Compound & Case & Theory & Remark & Result \\
\hline
CCCC(ads) → 2 C2(ads) on Ru(10$\bar{1}$5) & - & RPBE//rev-vdW-DF2 & not checked against measurements & reaction energy at infinite separation of the adsorbed species -1.15 eV \\
porous OSG (SiCOH) with CH3/Si = 2/3 (Si$_{27}$C$_{18}$O$_{45}$H$_{54}$ cell) & reaction Si-CH3 + H2O → Si-OH + CH4 of one molecule with one Si-CH3 bond, lowest of all such bonds tested & PBE0-D3(BJ) on r2SCAN+rVV10 geometries & the same calculation in r2SCAN+rVV10 missed its lab check on reaction energies; the glass is a bond-switching model & ΔE$_{rxn}$ (vs. free molecule + empty glass, by-product removed to the gas phase, negative = favourable) -1.17 eV \\
amorphous Al$_{2}$O$_{3}$ surface with an OH density of 7.2 nm⁻² & reaction [C4H4N]* + MoCl5 → Cl* + [C4H4N]MoCl4 at a full inhibitor layer of pyrrole (bound by pyrrole + OH* → C4H4N* + H2O; 2.7 per nm²), less one molecule per cell,, surface cell area 1.11 nm² & r2SCAN+rVV10 & not checked against measurements; one patch of a glass that a learned potential made; the slab has a lower form & ΔE$_{r}$ for non-interacting reactants going to non-interacting products -0.19 eV \\
(110) surface of MgF$_{2}$ & ligand transfer F* + SiHCl(CH3)2 → Cl* + SiHF(CH3)2, which hands Cl to a top Mg atom (originally bonded to 5 F), 1.58 nm² supercell & RPBE//r2SCAN+rVV10 & not checked against measurements; the ligand ends on another atom & energy change of reaction, separated reactants to products after desorption 0.20 eV; energy of the desorbed gaseous product relative to its adsorbed state -0.29 eV \\
methylated a-SiO$_{2}$ (SiOCH model) with 2.8 Si-CH$_{3}$ and 1.4 OH per nm² & reaction O-H* + hexyne → O-(hexyne·H)* (hexyne = 3-hexyne), surface cell area 1.45 nm² & ωB97M-V//r2SCAN+rVV10 & not checked against measurements; one patch of a glass that a learned potential made; the slab may have a lower form & energy of the adsorbed products relative to the separated reactants -1.62 eV \\
conversion of the ring species cyclo[CCHCH$_{2}$CHCHCHCHCH]* to cyclo[CCCH$_{2}$CHCHCHCHCH]* with release of H* onto Cu(111) & - & r2SCAN+rVV10//rev-vdW-DF2 & not checked against measurements & reaction energy at infinite separation of the adsorbed species 0.19 eV \\
surface reaction Ti(NH$_{3}$)Cl$_{4}$_ads → TiCl$_{4}$_ads + NH$_{3}$_ads at the N/Ti-terminated (100) surface of TiN & - & RPBE//rev-vdW-DF2 & this method puts whole depositions too far uphill & reaction energy at infinite separation of the adsorbed species 0.20 eV \\
amorphous HfO2 with 6.7 OH per nm² & reaction HfI4 → HfI3* + I*, 1.19 nm² cell & rev-vdW-DF2//r2SCAN+rVV10 & not checked against measurements; one patch of a glass that a learned potential made & energy of the adsorbed products relative to the separated reactants -2.04 eV \\